{"compound": "adsorbate-free TiN(100) paired with non-crystalline HfO2 bearing 6.7 OH per square nanometre", "system": "initial uptake of tetrakis(dimethylamido)hafnium with no inhibitor, 10 Pa precursor partial pressure", "method": "transition-state theory on r²SCAN+rVV10 (no better than guessing on published processes)", "remark": "this method missed its lab check on sticking probabilities; first steps on ideal surfaces, not a film's selectivity; one patch of a glass that a learned potential made; this approach missed its lab check on selectivity; uptake on TiN(100) may be too high", "decimal log of the ratio of uptake rates on TiN(100) and on HfO2 at 150 °C": 0.0, "decimal log of the ratio of uptake rates on TiN(100) and on HfO2 at 250 °C": 0.0, "decimal log of the ratio of uptake rates on TiN(100) and on HfO2 at 350 °C": 0.0}